Formula	Case	Method	Remark	Mean formation energy per adsorbate (0.7 per nm², against NH3(g) and H2(g)) [eV]	Mean formation energy per adsorbate (7.1 per nm², against NH3(g) and H2(g)) [eV]
NH2* on Al/Cu-terminated θ-CuAl2(101)	lateral cell area: 1.41 nm²	r2SCAN+rVV10//rev-vdW-DF2	not checked against measurements	-1.13	-0.85